{"formula": "Y2IrNiAl", "sg": "Imm2", "case": "(100) face, 8.3 Å thick", "xc": "r2SCAN", "vacuum work function [eV]": 3.45}
{"formula": "GaAlGe", "case": "(110) film, about 11 Å thick (on the ordered crystal's own axes)", "xc": "WC", "vacuum work function [eV]": 4.21}